First-principles data

Calculations on the (001) surface of θ-Al2O3 [C2/m] (5.5 Å film) with PBEsol yield an ionization potential of 6.6 eV.

With r2SCAN, we obtain for the (110) surface of α-WB [I41/amd] (4.4 Å film) a work function of 4.7 eV.

Calculations on the (10-10) face of wurtzite AlN (13.5 Å thick layer) with HSE06@PBE yield a calculated smallest direct gap of 4.075 eV. In experiments on bulk AlN (2H, P63mc), the band gap is 6.2 eV (direct).

With r2SCAN, we obtain for SnO2 [I-42d] a calculated widest gap near the Fermi level of 2.934 eV and a calculated gap between filled and empty levels of 2.934 eV. Measurements on SnO2 (rutile, P42/mnm) find a band gap of 3.62 eV (298 K).